Simulation summary

1. Fe3Al in P4/mmm, Mo substituting for Fe (next to 4 Al and 10 Fe), 1 in 24: GGA-PBEsol cell parameter a 2.847 Å, unit-cell parameter c 5.587 Å, average of the 14 shortest interatomic distances from the doping site 2.647 Å, relative change in volume per atom -1.984 %